Calculated properties

Task: estimate the rSCAN result for Ag₆AsPS₆ (No. 146) (remark: doubtful: it includes the strain energy of another functional's geometry).
Answer: mixing energy relative to Ag₃AsS₃ and Ag₃PS₃ in the R3c structure 0.185 meV atom⁻¹